Simulation summary

## ClEr3O4 (space group #63)
r²SCAN, of the electrons alone, at long wavelengths results
optical birefringence: 0.031
index of refraction (n): 1.891

## Ca2BiScO6 (space group P21/c)
r²SCAN, of the electrons alone, at long wavelengths results
optical birefringence: 0.023
index of refraction (n): 2.107

## 2H-SnS2 (space group P-3m1)
HSE06+D3, of the electrons alone, at long wavelengths results
optical birefringence: 0.386
index of refraction (n): 2.606
observed: size of the birefringence 0.69 (CdI2 type, single crystal, at 690 nm), refractive index 2.16 (along c)

## MgCd4Te5 (space group I-4m2)
HSEsol, of the electrons alone, at long wavelengths results
optical birefringence: 0.016
index of refraction (n): 2.572

## zinc-blende cadmium sulphide (space group #216)
r²SCANh, of the electrons alone, at long wavelengths results
optical birefringence: 0.000
index of refraction (n): 2.282
observed: refractive index 2.5 (hawleyite, at 589 nm); CdS (P63mc): size of the birefringence 0.014 (single crystal, at 550 nm)

## SbScTe3 (space group #160)
r²SCAN, of the electrons alone, at long wavelengths results
optical birefringence: 0.768
index of refraction (n): 4.239

## AlInSe4Zn (space group #82)
r²SCAN, of the electrons alone, at long wavelengths results
optical birefringence: 0.006
index of refraction (n): 2.482

## zircon lutetium orthovanadate
r²SCANh, of the electrons alone, at long wavelengths results
optical birefringence: 0.169
index of refraction (n): 1.984